Computed values

EtOH adsorbed on hydroxylated monoclinic ZrO2(001), with 7.5 bridging OH per nm², not dissociated, surface concentration 0.93E14 cm-2 by r2SCAN+rVV10 -> shortest bond from adsorbate O to surface Zr 2.40 Å, shortest hydrogen bond (O-H···O, from the adsorbate's H to the acceptor) 1.91 Å, largest change in O-H bond length on adsorption 0.024 Å, largest change in C-O bond length on adsorption 0.019 Å